Computed values

According to EAM (force field), the (010) surface of Co₃PdNi intermetallic [Cmcm] (film 11.2 angstroms in thickness) has a surface energy of 1.99 J/m².

At the r²SCAN+D3(BJ) level, an antimony-on-selenium substitution (site 4 of 7) in Mo₃VSe₇Te [P3m1] (1 out of 21) shows a lattice constant a of 3.340 Å, a lattice constant c of 26.23 Å, a mean distance from the doped site to its 3 nearest neighbours of 2.765 Å and a change in volume per atom of 0.637 %.

At the HISS level, the (100) surface of platinum telluride PtTe₅ [P2/m] (film 20.4 angstroms in thickness) (remark: doubtful: it includes the strain energy of another functional's geometry) shows a surface energy of 0.28 J/m².

At the r2SCAN level, the (110) surface of Ca₃CuN₂O [P4/mmm] (film 7.4 angstroms in thickness) shows a surface energy of 0.74 J/m².

According to MS-B86bl, Gd₂Tl intermetallic [P6₃/mmc] has a magnetic moment of 5.12 μB per atom.

At the r²SCAN+rVV10 level, a cadmium-on-scandium substitution in delafossite ScCuO₂ [R-3m] (1 out of 13) shows a net spin moment of the cell of 1 μB and a largest spin moment on one atom of 0.107 μB.

According to HSE12, the (110) surface of Nb₅CrMn₄ intermetallic [P4/mmm] (film 6.4 angstroms in thickness) (remark: doubtful: it includes the strain energy of another functional's geometry) has a surface energy of 0.80 J/m².

At the r²SCAN+rVV10 level, In2AlPSbAs [Pm] shows an electron effective mass of 0.05 electron masses.

At the HSE06+D3 level, a two-dimensional crystal of zirconium sulfide ZrS₂ [R-3m] (1L nanosheet) shows a calculated band gap of 2.02 eV. Measurements on ZrS2 (P-3m1) find a band gap of 1.68 eV (n-type).

According to HSE12, the (11-20) surface of RhPtCu₂ intermetallic [R3m] (film 8.0 angstroms in thickness) (remark: doubtful: it includes the strain energy of another functional's geometry) has a surface energy of 1.93 J/m².

According to PBEsol, the (11-20) surface of CoAg2Cu [R3m] (4.1 Å film) has a density of states within about 0.2 eV of the Fermi level of 0.630 states/eV per atom, a spin polarisation near the Fermi level of -48.85 % and a largest spin moment on one atom of 1.883 μB.

According to PBEsol, a calcium-on-strontium substitution in cubic perovskite SrSiO₃ (1 out of 8) has a substitution energy of -0.28 eV.

At the HSE06 level, a neutral missing titanium atom in Rb₂TiBrI₅ [I4mm] (supercell size: 36 atoms) (remark: doubtful: the cell's symmetry or starting geometry may have kept it from a lower structure) shows a mean outward shift of the defect site's first shell of neighbours of -0.176 Å and a largest shift of a host atom of 2.011 Å.

According to HSE06, the (11-20) surface of Sc₄PtAu₂Zn intermetallic [R-3m] (film 9.4 angstroms in thickness) has a work function of 3.71 eV.

According to MACE-MPA-0 (machine-learned potential), the (110) surface of TiMnRuSn intermetallic [F-43m] (film 4.3 angstroms in thickness) has a surface energy of 1.53 J/m².

At the PBEsol level, KAg₃ClF₅ [Pm] shows a formation energy of -1.31 eV per atom.